Relaxed structures from a DFT study of CF4 adsorbed on bare Pt(111)

They can include metastable forms and reference structures, such as a clean host or a free molecule. Learned potentials proposed many of the starting structures, and made any amorphous part.

A slab (CF4Pt64), relaxed in r2SCAN+rVV10 with the first 32 atoms held:
69
Lattice="11.1024 0 0 -5.5512 9.615 0 0 0 24" pbc="T T F"
Pt 0 1.603 5
Pt 2.776 1.603 5
Pt 5.551 1.603 5
Pt 8.327 1.603 5
Pt -1.388 4.006 5
Pt 1.388 4.006 5
Pt 4.163 4.006 5
Pt 6.939 4.006 5
Pt -2.776 6.41 5
Pt 0 6.41 5
Pt 2.776 6.41 5
Pt 5.551 6.41 5
Pt -4.163 8.814 5
Pt -1.388 8.814 5
Pt 1.388 8.814 5
Pt 4.163 8.814 5
Pt 1.388 0.801 7.266
Pt 4.163 0.801 7.266
Pt 6.939 0.801 7.266
Pt 9.715 0.801 7.266
Pt 0 3.205 7.266
Pt 2.776 3.205 7.266
Pt 5.551 3.205 7.266
Pt 8.327 3.205 7.266
Pt -1.388 5.609 7.266
Pt 1.388 5.609 7.266
Pt 4.163 5.609 7.266
Pt 6.939 5.609 7.266
Pt -2.776 8.012 7.266
Pt 0 8.012 7.266
Pt 2.776 8.012 7.266
Pt 5.551 8.012 7.266
Pt 0.001 0 9.51
Pt 2.776 0 9.51
Pt 5.552 0.001 9.509
Pt 8.328 0.001 9.509
Pt -1.387 2.403 9.508
Pt 1.388 2.403 9.509
Pt 4.164 2.404 9.51
Pt 6.94 2.404 9.51
Pt -2.776 4.808 9.509
Pt 0.001 4.807 9.507
Pt 2.777 4.808 9.509
Pt 5.552 4.808 9.51
Pt -4.164 7.212 9.509
Pt -1.388 7.212 9.508
Pt 1.391 7.213 9.506
Pt 4.165 7.212 9.509
Pt 0.002 1.604 11.79
Pt 2.777 1.604 11.79
Pt 5.553 1.603 11.79
Pt 8.328 1.603 11.79
Pt -1.387 4.006 11.785
Pt 1.391 4.007 11.789
Pt 4.165 4.007 11.79
Pt 6.94 4.007 11.791
Pt -2.776 6.412 11.788
Pt 0.002 6.412 11.78
Pt 2.778 6.411 11.788
Pt 5.553 6.411 11.791
Pt -4.162 8.816 11.791
Pt -1.387 8.816 11.79
Pt 1.389 8.815 11.788
Pt 4.165 8.815 11.79
F -0.978 4.301 14.991
F 0.181 6.13 14.954
F -1.98 6.219 15.03
C -0.911 5.549 15.432
F -0.863 5.546 16.754

A slab (CF4Pt64), relaxed in r2SCAN+rVV10 with the first 32 atoms held:
69
Lattice="11.1024 0 0 -5.5512 9.615 0 0 0 24" pbc="T T F"
Pt 0 1.603 5
Pt 2.776 1.603 5
Pt 5.551 1.603 5
Pt 8.327 1.603 5
Pt -1.388 4.006 5
Pt 1.388 4.006 5
Pt 4.163 4.006 5
Pt 6.939 4.006 5
Pt -2.776 6.41 5
Pt 0 6.41 5
Pt 2.776 6.41 5
Pt 5.551 6.41 5
Pt -4.163 8.814 5
Pt -1.388 8.814 5
Pt 1.388 8.814 5
Pt 4.163 8.814 5
Pt 1.388 0.801 7.266
Pt 4.163 0.801 7.266
Pt 6.939 0.801 7.266
Pt 9.715 0.801 7.266
Pt 0 3.205 7.266
Pt 2.776 3.205 7.266
Pt 5.551 3.205 7.266
Pt 8.327 3.205 7.266
Pt -1.388 5.609 7.266
Pt 1.388 5.609 7.266
Pt 4.163 5.609 7.266
Pt 6.939 5.609 7.266
Pt -2.776 8.012 7.266
Pt 0 8.012 7.266
Pt 2.776 8.012 7.266
Pt 5.551 8.012 7.266
Pt 2.776 -0.001 9.51
Pt 5.551 0 9.51
Pt 8.327 0 9.509
Pt -1.388 2.402 9.509
Pt 1.388 2.402 9.508
Pt 4.164 2.403 9.51
Pt 6.939 2.403 9.51
Pt -2.776 4.808 9.509
Pt 0 4.807 9.507
Pt 2.777 4.808 9.508
Pt 5.551 4.808 9.509
Pt -4.164 7.211 9.51
Pt -1.389 7.212 9.509
Pt 1.389 7.212 9.509
Pt 4.164 7.211 9.51
Pt -5.551 9.614 9.509
Pt 0 1.602 11.79
Pt 2.776 1.602 11.79
Pt 5.552 1.602 11.79
Pt 8.327 1.602 11.79
Pt -1.389 4.005 11.785
Pt 1.39 4.005 11.783
Pt 4.165 4.006 11.79
Pt 6.939 4.006 11.79
Pt -2.776 6.41 11.791
Pt 0 6.412 11.785
Pt 2.776 6.41 11.79
Pt 5.551 6.41 11.79
Pt -4.163 8.813 11.79
Pt -1.388 8.814 11.791
Pt 1.388 8.814 11.79
Pt 4.164 8.813 11.79
F 1.186 4.079 14.971
F -0.976 4.192 14.993
F 0.203 6.008 14.987
C 0.142 4.758 15.425
F 0.156 4.754 16.746

A slab (CF4Pt64), relaxed in r2SCAN+rVV10 with the first 32 atoms held:
69
Lattice="11.1024 0 0 -5.5512 9.615 0 0 0 24" pbc="T T F"
Pt 0 1.603 5
Pt 2.776 1.603 5
Pt 5.551 1.603 5
Pt 8.327 1.603 5
Pt -1.388 4.006 5
Pt 1.388 4.006 5
Pt 4.163 4.006 5
Pt 6.939 4.006 5
Pt -2.776 6.41 5
Pt 0 6.41 5
Pt 2.776 6.41 5
Pt 5.551 6.41 5
Pt -4.163 8.814 5
Pt -1.388 8.814 5
Pt 1.388 8.814 5
Pt 4.163 8.814 5
Pt 1.388 0.801 7.266
Pt 4.163 0.801 7.266
Pt 6.939 0.801 7.266
Pt 9.715 0.801 7.266
Pt 0 3.205 7.266
Pt 2.776 3.205 7.266
Pt 5.551 3.205 7.266
Pt 8.327 3.205 7.266
Pt -1.388 5.609 7.266
Pt 1.388 5.609 7.266
Pt 4.163 5.609 7.266
Pt 6.939 5.609 7.266
Pt -2.776 8.012 7.266
Pt 0 8.012 7.266
Pt 2.776 8.012 7.266
Pt 5.551 8.012 7.266
Pt 0 -0.001 9.51
Pt 5.551 -0.001 9.51
Pt 8.327 0 9.51
Pt -1.388 2.404 9.509
Pt 1.387 2.403 9.507
Pt 4.164 2.404 9.508
Pt 6.94 2.404 9.509
Pt -2.776 4.807 9.51
Pt -0.002 4.808 9.508
Pt 2.776 4.808 9.508
Pt 5.552 4.808 9.509
Pt -4.163 7.211 9.51
Pt -1.388 7.211 9.51
Pt 1.388 7.211 9.51
Pt 4.164 7.211 9.51
Pt -2.776 9.613 9.508
Pt -0.001 1.601 11.789
Pt 2.775 1.601 11.783
Pt 5.552 1.602 11.789
Pt 8.326 1.602 11.79
Pt -1.388 4.006 11.79
Pt 1.386 4.007 11.785
Pt 4.164 4.006 11.787
Pt 6.939 4.006 11.79
Pt -2.776 6.41 11.79
Pt 0 6.41 11.79
Pt 2.775 6.41 11.79
Pt 5.551 6.409 11.791
Pt -4.164 8.813 11.79
Pt -1.388 8.813 11.79
Pt 1.387 8.813 11.791
Pt 4.163 8.813 11.791
F 3.173 1.847 14.964
F 1.15 2.615 15.017
F 2.827 3.983 15.002
C 2.392 2.809 15.436
F 2.42 2.79 16.757

A slab (CF4Pt64), relaxed in rev-vdW-DF2 with the first 32 atoms held:
69
Lattice="11.1835 0 0 -5.5917 9.6852 0 0 0 24.1752" pbc="T T F"
Pt 0 1.615 5.037
Pt 2.796 1.615 5.037
Pt 5.591 1.615 5.037
Pt 8.388 1.615 5.037
Pt -1.398 4.035 5.037
Pt 1.398 4.035 5.037
Pt 4.193 4.035 5.037
Pt 6.99 4.035 5.037
Pt -2.796 6.457 5.037
Pt 0 6.457 5.037
Pt 2.796 6.457 5.037
Pt 5.592 6.457 5.037
Pt -4.193 8.878 5.037
Pt -1.398 8.878 5.037
Pt 1.398 8.878 5.037
Pt 4.193 8.878 5.037
Pt 1.398 0.807 7.319
Pt 4.193 0.807 7.319
Pt 6.99 0.807 7.319
Pt 9.786 0.807 7.319
Pt 0 3.228 7.319
Pt 2.796 3.228 7.319
Pt 5.592 3.228 7.319
Pt 8.388 3.228 7.319
Pt -1.398 5.65 7.319
Pt 1.398 5.65 7.319
Pt 4.193 5.65 7.319
Pt 6.99 5.65 7.319
Pt -2.796 8.07 7.319
Pt 0 8.07 7.319
Pt 2.796 8.07 7.319
Pt 5.592 8.07 7.319
Pt 0 0 9.579
Pt 2.796 0 9.579
Pt 5.592 0 9.579
Pt 8.387 0 9.579
Pt -1.398 2.421 9.579
Pt 1.398 2.421 9.579
Pt 4.194 2.421 9.579
Pt 6.99 2.42 9.577
Pt -2.795 4.842 9.577
Pt 0 4.842 9.579
Pt 2.796 4.842 9.579
Pt 5.591 4.842 9.577
Pt -4.194 7.264 9.577
Pt -1.397 7.264 9.578
Pt 1.398 7.264 9.579
Pt 4.193 7.264 9.578
Pt 0 1.614 11.873
Pt 2.796 1.614 11.873
Pt 5.592 1.614 11.873
Pt 8.388 1.614 11.873
Pt -1.397 4.035 11.873
Pt 1.398 4.035 11.873
Pt 4.193 4.035 11.873
Pt 6.99 4.034 11.868
Pt -2.795 6.457 11.868
Pt 0 6.456 11.873
Pt 2.796 6.456 11.873
Pt 5.591 6.457 11.868
Pt -4.194 8.878 11.873
Pt -1.398 8.878 11.873
Pt 1.398 8.878 11.873
Pt 4.194 8.878 11.873
F 7.025 4.377 15.289
F 5.878 6.234 15.291
F -3.124 6.298 15.29
C 6.988 5.636 15.735
F 6.988 5.634 17.069

A slab (CF4Pt64), relaxed in vdW-DF2 with the first 32 atoms held:
69
Lattice="11.6431 0 0 -5.8215 10.0832 0 0 0 25.1688" pbc="T T F"
Pt 0 1.681 5.244
Pt 2.911 1.681 5.244
Pt 5.821 1.681 5.244
Pt 8.732 1.681 5.244
Pt -1.456 4.201 5.244
Pt 1.456 4.201 5.244
Pt 4.366 4.201 5.244
Pt 7.277 4.201 5.244
Pt -2.911 6.722 5.244
Pt 0 6.722 5.244
Pt 2.911 6.722 5.244
Pt 5.821 6.722 5.244
Pt -4.366 9.243 5.244
Pt -1.456 9.243 5.244
Pt 1.456 9.243 5.244
Pt 4.366 9.243 5.244
Pt 1.456 0.84 7.62
Pt 4.366 0.84 7.62
Pt 7.277 0.84 7.62
Pt 10.188 0.84 7.62
Pt 0 3.361 7.62
Pt 2.911 3.361 7.62
Pt 5.821 3.361 7.62
Pt 8.732 3.361 7.62
Pt -1.456 5.882 7.62
Pt 1.456 5.882 7.62
Pt 4.366 5.882 7.62
Pt 7.277 5.882 7.62
Pt -2.911 8.402 7.62
Pt 0 8.402 7.62
Pt 2.911 8.402 7.62
Pt 5.821 8.402 7.62
Pt 0 0 9.972
Pt 2.912 0 9.972
Pt 5.822 -0.001 9.972
Pt 8.733 -0.001 9.972
Pt -1.454 2.52 9.972
Pt 1.456 2.52 9.972
Pt 4.367 2.52 9.972
Pt 7.277 2.517 9.969
Pt -2.909 5.041 9.969
Pt 0.001 5.041 9.972
Pt 2.911 5.041 9.972
Pt 5.821 5.041 9.969
Pt -4.366 7.563 9.969
Pt -1.452 7.564 9.97
Pt 1.456 7.562 9.972
Pt 4.364 7.563 9.97
Pt 0.001 1.68 12.372
Pt 2.912 1.68 12.372
Pt 5.822 1.679 12.371
Pt 8.734 1.679 12.371
Pt -1.453 4.2 12.37
Pt 1.457 4.2 12.372
Pt 4.366 4.2 12.371
Pt 7.278 4.198 12.36
Pt -2.907 6.723 12.36
Pt 0.002 6.721 12.371
Pt 2.912 6.721 12.372
Pt 5.821 6.722 12.361
Pt -4.365 9.244 12.371
Pt -1.454 9.243 12.371
Pt 1.457 9.242 12.371
Pt 4.367 9.243 12.372
F 7.33 4.596 15.774
F -3.252 6.532 15.775
F 6.184 6.483 15.777
C 7.302 5.87 16.226
F 7.304 5.868 17.575
